Crystal  Space group  Case  Method  Remark  Result
L12 Pd3Au  Pm-3m  -  PBE  doubtful  density of states within about 0.4 eV of the Fermi energy 1.200 states/eV per atom
trigonal MoReS₃Te  No. 156  Sb_Te, sublattice concentration 1/4  rev-vdW-DF2  -  density of states within about 0.4 eV of the Fermi energy 0.276 states/eV per atom
NbWS3Se  -  sheet  LDA  doubtful  density of states within about 0.4 eV of the Fermi energy 0.486 states/eV per atom
alpha-titanium  -  +1.6% biaxial strain in the (0001) plane  PBEsol  -  density of states within about 0.4 eV of the Fermi energy 1.217 states/eV per atom
trigonal NbSeTe  No. 156  Sb_Se (site 2 of 4), 8.33% Sb-doped  optB88-vdW  -  density of states within about 0.4 eV of the Fermi energy 0.773 states/eV per atom
rhombohedral TiTaCN  No. 160  F_C, sublattice concentration 1/7  PBEsol  -  density of states within about 0.4 eV of the Fermi energy 0.359 states/eV per atom
hexagonal titanium arsenide  No. 194  (112̄0) face, film thickness 9.0 Å  PBEsol  -  density of states within about 0.4 eV of the Fermi energy 0.754 states/eV per atom
tetragonal W₅Ge₂Si₈  No. 107  Nb_W (site 5 of 5), 10% Nb-doped  PW91  -  density of states within about 0.4 eV of the Fermi energy 0.187 states/eV per atom
Si2CGe  P3m1  -  GFN1-xTB (tight binding)  -  density of states within about 0.4 eV of the Fermi energy 0.079 states/eV per atom
trigonal HfNbSnS₆  No. 156  Se_S (site 5 of 6), sublattice concentration 1/24  PBE  -  density of states within about 0.4 eV of the Fermi energy 0.239 states/eV per atom
trigonal Ta₃Nb₃CN₂  No. 143  -  PBE  -  density of states within about 0.4 eV of the Fermi energy 0.335 states/eV per atom
Ga2AlN2As  P3m1  -  PBE  -  density of states within about 0.4 eV of the Fermi energy 0.173 states/eV per atom
MnTe  P63/mmc  neutral Mn interstitial, 32-atom cell  PBEsol  not the ground state  density of states within about 0.4 eV of the Fermi energy 0.912 states/eV per atom; near-E_F spin polarization -26.38 %; net spin magnetic moment per cell 60.94 μ_B
hexagonal WVSe₂Te₂  No. 187  -  LDA  -  density of states within about 0.4 eV of the Fermi energy 0.398 states/eV per atom; near-E_F spin polarization -16.85 %; maximum spin magnetic moment on a single atom 0.790 μ_B
hexagonal Mn₃Fe₃SbP₂  No. 174  -  r2SCAN  -  density of states within about 0.4 eV of the Fermi energy 0.367 states/eV per atom; near-E_F spin polarization 14.35 %; maximum spin magnetic moment on a single atom 3.237 μ_B
rhombohedral antimony  No. 166  neutral Hᵢ, 32 atoms per supercell  PBE+D3(BJ)  -  density of states within about 0.4 eV of the Fermi energy 0.261 states/eV per atom